Simulation summary

When a C atom (bonded to 2 H and 2 C; one of 2 alike) of intact adsorbed BuOH on monoclinic HfO2(-111) hydroxylated to 2.3 bridged and 2.3 terminal OH groups/nm² (θ = 0.76 nm⁻²) is calculated with HSE06 ΔSCF on r2SCAN+rVV10 geometries (remark: its lab check passed, but had no case like this), the core-level C 1s binding energy (from the vacuum level of the adsorbate-free surface, calibrated to one measured line) is 290.52 eV.
When the reactant complex of the gas-phase abstraction Ru(cymene)(tmm) + CH3 → Ru(cyclo[C(C(CH3)2)CHCHC(CH3)CHCH])(tmm) + CH4 (doublet; cymene: p-cymene, tmm: trimethylenemethane) is calculated with ωB97X-D3(BJ), the C-H distance (bond that the reaction breaks) is 1.10 Å, the C-H Mayer bond order (bond that the reaction breaks) is 0.92, the C-H distance (bond that the reaction forms) is 2.94 Å and the C-H Mayer bond order (bond that the reaction forms) is 0.00.
When a W atom occupying a Si lattice site (W_Si) in TiSi2 in Cmcm, No. 63 (Si 4c site with nearest-neighbor Si at 2.51 Å) is calculated with r2SCAN (remark: not checked against measurements), the formation energy relative to that of W's most stable site (extreme Ti-rich limit, where a native defect costs no energy) is 0.51 eV, the formation energy relative to that of W's most stable site (extreme Si-rich limit, where a native defect costs no energy) is 3.92 eV and the formation energy relative to that of W's most stable site (chemical potentials midway between their two extremes) is 2.10 eV.
When the gas-phase reaction Zn(CF3)Cl → ZnCl + CF3 is calculated with r2SCAN-D4//PBE0-D3(BJ) (remark: the same calculation in ωB97M-V missed its lab check), the bond dissociation enthalpy at 298 K is 276.7 kJ/mol.
We ran r2SCAN on an In atom (with a share of the trapped electrons; neighbours O at 2.03, 2.17 and 2.17 Å; nearest metal In at 2.67 Å; 4.28 Å from the defect) at interstitial H (charge -1; as a hydroxyl; nearest metals Zn at 2.5 Å, Ga at 2.6 Å, Zn at 2.6 Å, Zn at 2.6 Å and In at 2.7 Å) in non-crystalline In–Ga–Zn oxide with [In]:[Ga]:[Zn] = 3:1:2 (remark: such values missed their lab check, which had only other elements; a learned potential made the glass; it may ionize in a larger cell; metals trap two of the electrons, and in HSE06 such forms are almost never as stable as charge +1; includes a lasting rearrangement of the glass) and found that its quadrupole coupling C_Q of ¹¹⁵In is 419 MHz and its field-gradient asymmetry η is 0.61.
We ran ωB97X-D3(BJ) on the WCl5···SiF2 reactant complex on the gas-phase insertion pathway to W(SiClF2)Cl4 (doublet state) and found that its entropy at 298 K and 1 bar relative to the separated reactants is -160.1 J/(mol K), its W-F distance (additional bond between the two reactants) is 2.18 Å, its W-F Mayer bond order (additional bond between the two reactants) is 0.30, its total Hirshfeld charge on the first reactant's atoms is 0.06 e and its net spin population on the first reactant's atoms is 0.97.
When a Cu interstitial (Cu_i) in ferroelectric LiNbO3 in R3c, No. 161 is calculated with HSE06 (remark: the guest may have taken a host atom's site), the distance from the Cu atom to its nearest neighbour, O (charge +4) is 1.97 Å, the distance from the Cu atom to its nearest neighbour, O (charge +3) is 1.99 Å, the distance from the Cu atom to its nearest neighbour, O (charge +2) is 1.98 Å, the distance from the Cu atom to its nearest neighbour, O (charge +1) is 1.99 Å and the distance from the Cu atom to its nearest neighbour, O (charge 0) is 2.00 Å.
When NH2/O-terminated TiN(111), O filling the next N layer, one in three O bearing H (molecularly adsorbed at 1.08 per nm²) is calculated with r2SCAN+rVV10 (remark: an idealized termination; at best metastable, as a reacted form is lower in r2SCAN+rVV10; a bond of the surface opens), the deformation energy of the surface is 2.63 eV, the deformation energy of the adsorbate is 0.04 eV, the interaction energy of the deformed adsorbate and surface is -4.71 eV, the nonlocal dispersion term of the adsorption energy is 0.00 eV, the zero-point energy change on adsorption is 0.15 eV and the highest harmonic wavenumber of the adsorbate is 3623 cm-1.
We ran PBEsol + non-self-consistent spin-orbit coupling on rescaled r2SCAN geometries on a freestanding 0.83-nm-diameter nanowire oriented along the [10-10] direction of WC in P-6m2, No. 187 (26 atoms per unit cell, composition W13C13, T = 300 K, transport along the wire axis) (remark: not checked against measurements; the k-mesh may miscount a channel; run without spin, though it may be magnetic) and found that its ballistic conductance (Fermi level shifted by -0.2 eV) is 2.14 G₀, its ballistic conductance (Fermi level shifted by -0.1 eV) is 2.53 G₀, its ballistic conductance (Fermi level shifted by +0.1 eV) is 1.71 G₀ and its ballistic conductance (Fermi level shifted by +0.2 eV) is 2.04 G₀.
When zincblende GaN with 33.3% Lu cation substitution (fully relaxed Ga32Lu16N48 supercell, one special quasi-random structure) is calculated with r2SCAN+rVV10 (remark: the same calculation in HSE06 missed its lab check), the calculated band gap (counting any defect levels) is 2.38 eV.
When an S atom (in C6H13S; bonded to C, and to Zr of the surface; accepting an H bond from O) of reacted HexSH (split into C6H13S (on Zr) and H (on O)) on ZrO2(-111) (monoclinic, hydroxylated, bridging OH at 4.5 nm⁻²) (θ = 0.75 nm⁻²) is calculated with r2SCAN+rVV10 (remark: other products may be lower), the bond length S-C is 1.83 Å, the bond length S-Zr (to the surface) is 2.66 Å, the hydrogen-bond length from H to its acceptor (accepted from O) is 1.95 Å and the height above the adsorbate-free surface's top heavy atom is 1.3 Å.
When interstitial B at the Σ7 (321)[-111] symmetric tilt grain boundary in bcc W (one B per 0.38 nm² of grain boundary, 0 K tensile test along the boundary normal without Poisson contraction, 60-site bicrystal, smallest width 5.5 Å, boundary separation 13 Å, strain referenced to the pristine bicrystal length, tensile positive) is calculated with r2SCAN, the normal stress (at 15.75% strain) is 38.3 GPa.
We ran r2SCAN+rVV10 on the etch step (*O)Si(OH)3 + HF(g) → *OH + SiF(OH)3(g) (HF breaking the last Si-O back bond; once the site has reacted with 1 H2O) on hydroxylated α-quartz SiO2(0001) (9.7 geminal silanols/nm²) (1.44 nm² slab model) (remark: not checked against measurements) and found that its adsorption energy before reaction (negative if bound) is -0.36 eV, its reaction energy (from the separated reactants to the separated products) is 0.46 eV, its reaction energy (from the separated reactants to the adsorbed products, before desorption) is -0.75 eV and its desorption energy of the gaseous product is 1.21 eV.
When an In atom (neighbours O at 2.06, 2.08, 2.11 and 2.16 Å; nearest metal In at 3.32 Å; 4.98 Å from the defect) at an O vacancy (charge +1; the missing O was bonded to 4 In; nearest metals In at 2.0 Å, In at 2.2 Å, In at 2.3 Å, In at 2.7 Å and In at 3.4 Å) in In2O3 in the amorphous phase is calculated with r2SCAN (remark: not checked against measurements; a learned potential made the glass; it may ionize in a larger cell; this method's Ga and In couplings were 30 to 70% too small in two measured radicals; the isotropic part lacks core polarization; this form is never the stable one in HSE06), the isotropic ¹¹⁵In hyperfine coupling is 151 MHz, the principal ¹¹⁵In hyperfine value (smallest in size) is 149 MHz, the principal ¹¹⁵In hyperfine value (middle in size) is 149 MHz and the principal ¹¹⁵In hyperfine value (largest in size) is 155 MHz.
When asymmetric high-angle Σ27 GB in fcc Rh (35.4°) with (1 -4 1) and (-11 -4 5) terminating planes and interstitial O (number 104 of 146 candidate sites, most stable first, ranked by a machine-learned force field, solute areal density 1.09 nm⁻²) is calculated with PBEsol + Landauer transport (remark: the same calculation in r2SCAN missed its lab check on pure metals' clean boundaries), the specific resistance added to the clean boundary's is 0.050 fΩ m², the specific resistance is 0.505 fΩ m², the mean electron reflection probability (incident from the (1 -4 1) grain) is 54.3 %, the mean electron reflection probability (incident from the (-11 -4 5) grain) is 54.0 % and the Landauer conductance per area is 1.071 ×10¹⁵ S/m².
We ran a collision-limit estimate on ωB97M(2)//PBE0-D3(BJ) on the gas-phase reaction Fe(dmap)3 → Fe(dmap)2 + dmap (dmap: 1-dimethylamino-2-propoxo) (remark: not checked against measurements; a ground state's spin is unsure) and found that its log10 of an upper bound on the high-pressure rate constant in s⁻¹ (200 °C) is -7.9, its log10 of an upper bound on the high-pressure rate constant in s⁻¹ (300 °C) is -2.7 and its log10 of an upper bound on the high-pressure rate constant in s⁻¹ (400 °C) is 0.9.